Computed values

compound; theory; valence-band effective DOS at 300 K [per cm³]; splitting between the top valence band and the next same-spin band [eV]; splitting between the highest spin-up and highest spin-down valence states [eV]
pyrochlore Lu₂Mn₂O₇; r²SCAN+U; 2.3e+20; 0.00; 0.02